Simulation summary

4H-SiC, Au-for-Si substitution (AuSi), 4H phase, Si h-site, charge q = 0, 3 unpaired spins
functional: r2SCAN + T-matrix
remark: not checked against measurements; leaves out scattering by the defect's spin or reorientation
resonance frequency for phonon scattering: 2.9 THz